Calculated properties

AgCa (Cmcm) by Meep, on r2SCAN => WGP extinction ratio at λ = 365 nm 7.8 dB, transmittance of the wire-grid polarizer at 365 nm 50 %
niobium(IV) telluride (P6_3mc), gap: HSE06, wavelength: 365, period: 100, width: 30, height: 300 by Meep, on r2SCAN (remark: a lower bound) => WGP extinction ratio at λ = 365 nm 65.4 dB
Ti2ScN (Cmmm) by Meep, on r2SCAN => WGP extinction ratio at λ = 365 nm 20.5 dB, transmittance of the wire-grid polarizer at 365 nm 64 %
SrPd2Ag3 (P6/mmm) by Meep, on r2SCAN => WGP extinction ratio at λ = 365 nm 22.6 dB, transmittance of the wire-grid polarizer at 365 nm 65 %
Hf2NS (P6_3/mmc) by Meep, on r2SCAN => WGP extinction ratio at λ = 365 nm 23.9 dB, transmittance of the wire-grid polarizer at 365 nm 66 %
ScV2O4 (I41/amd) by Meep, on r2SCAN+U => WGP extinction ratio at λ = 365 nm 5.2 dB, transmittance of the wire-grid polarizer at 365 nm 84 %
Ag7Te3S (R3m) by Meep, on r2SCAN+rVV10 => WGP extinction ratio at λ = 365 nm 23.0 dB, transmittance of the wire-grid polarizer at 365 nm 68 %
Dy5AuTl4 (P4/mmm), gap: HSE06, wavelength: 365, period: 100, width: 30, height: 150 by Meep, on PBEsol => WGP extinction ratio at λ = 365 nm 23.2 dB, transmittance of the wire-grid polarizer at 365 nm 66 %
Zr4ON (I4_1md) by Meep, on r2SCAN => WGP extinction ratio at λ = 365 nm 25.5 dB, transmittance of the wire-grid polarizer at 365 nm 65 %
chalcopyrite silver gallium ditelluride by Meep, on r2SCAN with the gap of HSE06 => WGP extinction ratio at λ = 365 nm 16.2 dB, transmittance of the wire-grid polarizer at 365 nm 73 %